Calculations on an O atom (bonded to 2 In and 1 Ga at 1.84 to 2.11 Å) in amorphous InGaZnO4 (defect-free, melt-quenched sample 4) with LAK on r²SCAN geometries (remark: such values missed their lab check; a learned potential made the glass) yield a quadrupole coupling C_Q of ¹⁷O of 5.03 MHz.